Q: What does PBEsol on HSE06 geometries give for S on O's site next to Y on Hf's site in monoclinic HfO2 in P21/c (charge 0, spin 1/2, on the O site with 3 Hf at a mean 2.08 Å, about C1 symmetry, nucleus: Hf with 6 O at 2.07 to 2.19 Å and 1 S at 2.46 Å, 2.46 Å from the atom with the most spin) (remark: this charge is never the stable one; the isotropic part lacks core polarization)?
A: The isotropic ¹⁷⁷Hf hyperfine coupling a is -10.6 MHz and the axial ¹⁷⁷Hf hyperfine coupling b (A∥ = a + 2b) is -0.47 MHz.

Task: estimate the r²SCAN ΔSCF on r²SCAN+rVV10 geometries result for a C atom (in C10H10LaO3; bonded to H and 2 C; C-C 1.38 to 1.42 Å) of the adsorbed product of the step O-La(C5H5)2* + O3 → O-La(C5H5)(C5H5O3)* (earlier: LaCp3 binds at O-H and loses Cp as CpH) on α-cristobalite SiO2(101) with 4.9 Q³ silanols/nm² (coverage 0.61 per nm²) (remark: not checked against measurements; the product may have lower forms; less sure, as electrons probably drifted into a level that the hole pulls down).
Answer: core-level C 1s binding-energy shift (relative to C bonded to H, 2 C and La in gaseous LaCp3) 0.28 eV and final-state (screening) part of the C 1s shift (relative to C bonded to H, 2 C and La in gaseous LaCp3) -0.47 eV